Simulation summary

Task: estimate the DFT-LDA result for MgZnYSi2 in Pmmm, No. 47.
Answer: N(E) within ~0.4 eV of EF 0.314 states/eV per atom

Task: estimate the GGA-PBEsol result for Ca2RhAgN in P4/mmm, No. 123.
Answer: N(E) within ~0.4 eV of EF 0.386 states/eV per atom

Task: estimate the r²SCAN result for Y2Ag4GaSi3 in Amm2.
Answer: N(E) within ~0.4 eV of EF 0.253 states/eV per atom, maximum zone-centre vibrational frequency of the computational cell 468.4 1/cm and ΔH_mix relative to YAg2Si2 (I4/mmm) and YAg2Ga2 (I4/mmm) -9.103 meV per atom

Task: estimate the AM05 result for Re3FeB4 in Pm, No. 6.
Answer: N(E) within ~0.4 eV of EF 0.590 states/eV per atom, spin polarization near EF -20.31 % and largest local magnetic moment (spin contribution) 1.861 μ_B

Task: estimate the DFT-LDA result for NbNiRhAl3 in I4/mmm, No. 139.
Answer: N(E) within ~0.4 eV of EF 0.509 states/eV per atom and ΔH_mix relative to NbNi2Al3 (P4/mmm) and NbRh2Al3 (P4/mmm) 35.19 meV per atom

Q: What does GGA-PBEsol give for ordered HfSi0.5Ge0.5 in Pmn2_1, No. 31?
A: The N(E) within ~0.4 eV of EF is 0.265 states/eV per atom, the G_VRH is 89.40 GPa, the polycrystalline Young's modulus (Hill) is 223.9 GPa, the maximum zone-centre vibrational frequency of the computational cell is 359.2 1/cm, the ΔH_mix relative to HfSi (Pnma) and HfGe (Pnma) is 10.66 meV per atom and the polycrystalline Poisson's ratio ν (Hill average) is 0.252.

Task: estimate the GGA-PBEsol result for Nb4VCrC2N4 in Cm, No. 8 ((100) biaxial strain, ε = +3%).
Answer: N(E) within ~0.4 eV of EF 0.409 states/eV per atom, strain energy per atom 37.28 meV per atom and mean in-plane stress σ∥ (positive = tensile) 19.30 GPa

Q: What does r²SCAN give for Ge3Si2C in Imm2, No. 44?
A: The N(E) within ~0.4 eV of EF is 0.043 states/eV per atom.

Q: What does DFT-LDA give for ScPdSi in P-6m2, No. 187?
A: The N(E) within ~0.4 eV of EF is 0.426 states/eV per atom.

Task: estimate the DFT-LDA result for NbWMo2Se8 in Pmm2, No. 25.
Answer: N(E) within ~0.4 eV of EF 0.343 states/eV per atom

Q: What does HSE give for Hf3Nb5Ru4 in I4/mmm (-2% uniaxial strain along [001])?
A: The N(E) within ~0.4 eV of EF is 0.456 states/eV per atom.

Task: estimate the OFR2 result for Ga2Al2N3As in Pm, No. 6.
Answer: N(E) within ~0.4 eV of EF 0.030 states/eV per atom

Q: What does HSE give for TaNb2Co6Ga3 in Immm, No. 71?
A: The N(E) within ~0.4 eV of EF is 0.290 states/eV per atom, the spin polarization near EF is -15.57 %, the largest local magnetic moment (spin contribution) is 1.444 μ_B and the ΔH_mix relative to TaCo2Ga (Fm-3m) and NbCo2Ga (Fm-3m) is 0.738 meV per atom.

Task: estimate the DFT-LDA result for NiPdAu2In8 in I4/mmm (on the lattice of NiPdAu2Sn8).
Answer: N(E) within ~0.4 eV of EF 0.416 states/eV per atom

Task: estimate the PBEsol+SOC result for V2MoCo9 in P-3m1, No. 164.
Answer: N(E) within ~0.4 eV of EF 0.985 states/eV per atom

Task: estimate the optB86b-vdW result for Ni4NbWAl6 in C2/m, No. 12 (at the lattice parameters of Ti4NbWAl6) (remark: doubtful: the average over energy may be far from the value at the Fermi level itself, and can even change the other way).
Answer: N(E) within ~0.4 eV of EF 0.681 states/eV per atom

Q: What does r²SCAN give for ZrTiV10 in C2/m?
A: The N(E) within ~0.4 eV of EF is 1.573 states/eV per atom and the maximum zone-centre vibrational frequency of the computational cell is 269.5 1/cm.

Q: What does SG4 give for Ba3SrIn4N4 in I4mm, No. 107?
A: The N(E) within ~0.4 eV of EF is 0.234 states/eV per atom and the ΔH_mix relative to SrInN (P4/nmm) and BaInN (P4/nmm) is 11.19 meV per atom.

Task: estimate the HISS+SOC result for La3Y3Zn3AlTl2 in Imm2, No. 44.
Answer: N(E) within ~0.4 eV of EF 0.541 states/eV per atom

Task: estimate the HSE result for ordered WSi0.75Ge1.25 in Imm2, No. 44.
Answer: N(E) within ~0.4 eV of EF 0.108 states/eV per atom and ΔH_mix relative to WSi2 (I4/mmm) and WGe2 (I4/mmm) 22.18 meV per atom

Task: estimate the DFT-LDA result for copper(II) molybdate-III in P-1, No. 2 (-4.5% equibiaxial strain in (010), other strain components zero) (remark: not the ground state).
Answer: N(E) within ~0.4 eV of EF 0.374 states/eV per atom, largest local magnetic moment (spin contribution) 0.000 μ_B and spin polarization near EF -32.95 %

Task: estimate the vdW-DF3-opt2 result for Ti2MoWGe4Si4 in C222, No. 21.
Answer: N(E) within ~0.4 eV of EF 0.400 states/eV per atom

Task: estimate the HSE result for Sr2Ir2InSi in P4mm.
Answer: N(E) within ~0.4 eV of EF 0.380 states/eV per atom

Task: estimate the DFT-LDA result for Mg2CoO3 in P-3m1, No. 164.
Answer: N(E) within ~0.4 eV of EF 0.404 states/eV per atom, spin polarization near EF -99.32 % and largest local magnetic moment (spin contribution) 2.543 μ_B

Task: estimate the LAK result for HfTi2C3 in P3m1, No. 156.
Answer: N(E) within ~0.4 eV of EF 0.108 states/eV per atom

Task: estimate the GFN1-xTB (tight binding) result for silicon carbide in Ama2, No. 40 (remark: doubtful: it relaxed to a cell whose proportions differ from the given one's by over 8%).
Answer: N(E) within ~0.4 eV of EF 0.323 states/eV per atom

Task: estimate the DFT-LDA result for Ba3Sc2O7 in I4/mmm, No. 139.
Answer: N(E) within ~0.4 eV of EF 0.909 states/eV per atom

Task: estimate the HSE result for MnP-type ZrTe in Pnma.
Answer: N(E) within ~0.4 eV of EF 0.354 states/eV per atom

Task: estimate the HISS result for HfTiN2 in R-3m.
Answer: N(E) within ~0.4 eV of EF 0.303 states/eV per atom

Q: What does rSCAN give for hafnium monosulfide in P6_3/mmc, No. 194?
A: The N(E) within ~0.4 eV of EF is 0.322 states/eV per atom.

Task: estimate the optB86b-vdW result for SrCu2O3 in Pmmn, No. 59.
Answer: N(E) within ~0.4 eV of EF 0.302 states/eV per atom

Q: What does SCAN+rVV10 give for face-centered cubic rhodium metal?
A: The N(E) within ~0.4 eV of EF is 1.267 states/eV per atom.